formula & symmetry & theory & remark & result \\
\hline
Pnma YAlO3(100) on R-3m LaSb5O12(10-14) & - & r²SCAN+rVV10 with HSE06 band edges & - & valence-band edge of the film above that of the substrate 0.217 eV; conduction-band edge of the film above that of the substrate 2.87 eV \\
MgBr₂(0001) grown on La₄Ti₃O₁₂(0001) & - & r²SCAN+rVV10 with HSE06 band edges & - & valence-band edge of the film above that of the substrate -1.51 eV; conduction-band edge of the film above that of the substrate -0.550 eV \\
a-Al₂O₃ with a Ga₃Ti overlayer & - & r²SCAN & a learned potential made the glass & separated-electrode WF 4.22 eV; unrelaxed work of separation 0.901 J/m2 \\
lanthanum tin antimonide (La₄SnSb₂) & #122 & r²SCAN & - & volume 33.4 Å³/atom \\
Ti₃AlC(100)/BaZrO₃(100) interface & - & r²SCAN+rVV10 & - & shortest nearest-neighbor distance across the interface 2.08 Å; interface dipole 1.52 eV \\
magnesium zinc sulfide (Mg₂ZnS₃) & #9 & r²SCAN+rVV10 & - & ρ 2.71 g/cm³; energy above the lowest-energy combination of other phases 50 meV atom⁻¹; E_coh 3.83 eV atom⁻¹ \\
F-43m BeTe(110) on Fm-3m NaCl(100), fit 2 & - & r²SCAN+rVV10 with HSE06 band edges & - & valence-band edge of the film above that of the substrate 2.14 eV; conduction-band edge of the film above that of the substrate -2.16 eV \\
Cu(111) on NaO(10-10), lattice match 2 & - & r²SCAN+rVV10 with HSE06 band edges & this method failed a lab check: a barrier's change between two metals on one substrate & barrier height ΦBn 1.55 eV; barrier height ΦBp 2.42 eV \\